Calculated properties

crystal  space group  system  functional  remark  result
unimolecular decomposition of isolated NBr⁺ to N and Br⁺  -  -  ωB97M-V//ωB97X-D3(BJ)  not checked against measurements  energy of dissociation at 0 K 3.35 eV
free-standing Hf0.5Zr0.5O2 slab (parent phase: polar orthorhombic Pca21, orientation: (111), cation layers: 6)  -  polar axis: c, cation order: alternating Hf/Zr planes, cell: 1×2 (91 Å²), adsorbates per cell: 2 OH⁻ (positive face) and 2 H⁺ (negative face)  r2SCAN+rVV10  not checked against measurements  interlayer separation Δz between cation planes 1 and 2 (plane 1 at the positive polar surface) 2.962 Å; interlayer separation Δz between cation planes 2 and 3 (plane 1 at the positive polar surface) 2.943 Å; interlayer separation Δz between cation planes 3 and 4 (plane 1 at the positive polar surface) 2.947 Å; interlayer separation Δz between cation planes 4 and 5 (plane 1 at the positive polar surface) 2.952 Å; interlayer separation Δz between cation planes 5 and 6 (plane 1 at the positive polar surface) 2.938 Å
scandium monosilicide (ScSi)  Cmcm, orthorhombic  Si–vacancy pair on the Sc sublattice  RPBE  not checked against measurements; its lowest form is 2 × Sc vacancy plus Si interstitial  pairing energy (2 × Sc vacancy and Si interstitial, energy cost of separating the pair) 2.52 eV
surface reaction Ru(C2H5)* + O* ⟶ Ru(CH3CH)* + OH* on the Ru(10-15) slab  -  -  rev-vdW-DF2  -  stretched C-H bond length in the TS geometry (bond breaking) 1.40 Å; forming H-O bond distance at the TS 1.25 Å; magnitude of the imaginary vibrational wavenumber at the saddle point, slab kept rigid 1484 cm^-1; total net Bader charge of the adsorbed species in the TS geometry -0.78 e; ZPE(TS) − ZPE(reactant state) -0.12 eV
SiClF adsorbed on Ni-terminated δ-Ni2Si(100) (axes b < a < c)  -  -  optB88-vdW//rev-vdW-DF2  the same calculation in rev-vdW-DF2 missed its lab check  formation energy w.r.t. HF(g) + SiH4(g) + HCl(g) + H2(g) -3.13 eV
bare Co(0001)  -  ordered monolayer of the thiol C4H10S (R-SH → RS* + ½ H2, R = butyl), 3.81 molecules per nm², 1 per cell  rev-vdW-DF2  this kind of calculation missed its lab check  monolayer height, measured from the uncoated surface's highest atom to the molecules' highest atom with H omitted 5.1 Å
the Σ9 (111)/(-1-15)[1-10] asymmetric tilt grain boundary in CsCl-type RuAl  -  -  PBEsol + Landauer transport  the same calculation in r2SCAN missed its lab check on pure metals' clean boundaries  RA product 1.30 fΩ m²; electron reflection coefficient R (mean), (111) side incidence 64.7 %; electron reflection coefficient R (mean), (-1-15) side incidence 62.5 %; areal Landauer conductance 0.4890 ×10¹⁵ S/m²
monoclinic zirconia  -  Si_Zr, total magnetic moment 1 μB for q = +1 and 0 μB for q = 0, metastable configuration at q = 0  HISS  it has rearranged away from the named sites  mass-weighted structural difference ΔQ = (Σ m_i ΔR_i²)^½ between charge states +1 and 0 2.87 amu^½ Å; ΔR_max between charge states +1 and 0 0.20 Å
yttrium-doped TiO2 anatase with interstitial hydrogen (1 Y in place of Ti and 1 H_int in 8 formula units)  -  most favorable arrangement found, P1 symmetry, no external stress  DD-PBE0 on r2SCAN+rVV10 geometries  not checked against measurements  calculated E_gap 3.78 eV
amorphous In-Zn oxide (In:Zn = 1:2)  -  In atom (bonded to 5 O; to 6 O without the defect; 3.19 Å from the defect) at an O vacancy (charge +2; the missing O was bonded to 3 In and 1 Zn; nearest metals In at 2.3 Å, Zn at 2.5 Å, In at 2.7 Å, In at 3.2 Å and In at 3.3 Å)  LAK on r2SCAN geometries  such values missed their lab check, which had only other elements; a learned potential made the glass  quadrupole coupling constant C_Q of ¹¹⁵In 227 MHz
the gas-phase dissociative ionization e⁻ + tBuNH2 → NHtBu⁺ (rearranged) + H + 2 e⁻  -  parent molecule: tert-butylamine  B2GP-PLYP-D3(BJ)//ωB97X-D3(BJ)  this method's mean absolute error is over its lab check's limit  thermodynamic energy threshold E_thr at 0 K 9.10 eV
W (110), bare  -  reaction HfCp2Cl2 → C10H9Cl2Hf* + H* (by C-H scission; HfCp2Cl2 = dichlorobis(cyclopentadienyl)hafnium) at a full inhibitor layer of (dimethylamino)trimethylsilane (bound by SiMe3(NMe2) → SiC5H14N* + ½ H2; 2.0 per nm²), 1.48 nm² supercell, gas pressure 10 Pa  transition-state theory on rev-vdW-DF2//r2SCAN+rVV10  not checked against measurements; from a constrained structure, not a true saddle; the inhibitors move aside, over an unknown barrier; the top may be a constrained point on the way into the layer; with estimated vibrations  activation energy of the reaction from the adsorbed state, from the local Arrhenius slope at 250 °C 0.70 eV; log10 of the surface reaction rate constant relative to the adsorbed state, k in s⁻¹, T = 250 °C 5.3; log10(k_−1/s⁻¹) for the reverse step at 250 °C 0.2; log10 of the reactive sticking coefficient at 250 °C -8.6
perovskite SrSnO3  -  (001) film at +3% biaxial strain, space group Pnma  DFT-PBEsol  not checked against measurements  wavenumber of the lowest-lying optic mode at the Brillouin-zone centre (20-atom cell, no LO–TO splitting) 82 cm^-1; Gamma-point frequency of the top optical branch (20-atom cell, nonanalytic term omitted) 681 cm^-1
amorphous Ta2O5 surface with 4.7 OH groups per nm² after Ru(tmm)(CO)3 reacts with O-H* to form O-Ru(CO)3(tmm·H)*  -  reaction Ru(CO)3(tmm·H)* + H2 → Ru(CO)2(tmm·H)(H2)* + CO, 1.27 nm² supercell, gas pressure 10 Pa  transition-state theory on HSE06-D3(BJ)//r2SCAN+rVV10  not checked against measurements; a lower path may exist; one patch of a glass that a learned potential made; the slab has a lower form; with estimated vibrations  log10 of the site-normalised net rate (s⁻¹) at 150 °C, parallel reactions not considered -7.3; log10 of the site-normalised net rate (s⁻¹) at 250 °C, parallel reactions not considered -5.2; log10 of the site-normalised net rate (s⁻¹) at 350 °C, parallel reactions not considered -3.7; log10 of the site-normalised net rate (s⁻¹) at 450 °C, parallel reactions not considered -2.7
Hf0.5Zr0.5O2, polar orthorhombic phase (Pca21)  -  biaxially strained (0%) (111) film, single Hf16Zr16O64 SQS, coherent polarization reversal, O-crossing path through Pbcm (cation planes traversed)  DFT-r2SCAN  not checked against measurements  polarization reversal barrier 164.3 meV per formula unit; ½ΔP on switching, c-axis component 68.5 μC/cm²
a-Si3N4 [4.3 NH2 + 4.3 NH per nm²] in comparison with a-SiO2 [4.1 OH per nm²]  -  initial uptake of bis(2,4-dimethylpentadienyl)ruthenium with no inhibitor, under 10 Pa of precursor  transition-state theory on ωB97M-V//r2SCAN+rVV10 (no better than guessing on published processes)  r2SCAN+rVV10 missed its lab check on sticking probabilities; first steps on ideal surfaces, not a film's selectivity; one patch of a glass that a learned potential made; the slab has a lower form; this approach missed its lab check on selectivity; uptake on SiO2 is rough  decadic logarithm of the uptake rate ratio r(Si3N4)/r(SiO2) at 250 °C -3.8; decadic logarithm of the uptake rate ratio r(Si3N4)/r(SiO2) at 350 °C -3.3